Calculated properties

Compound & Space group & System & Theory & Outward shift δz of outer Ti atoms with respect to mid-slab [Å] \\
\hline
orthorhombic Ti4N(100) & Cmmm, no. 65 & terminated by Ti over Ti2N & DFT-r2SCAN & -0.15 \\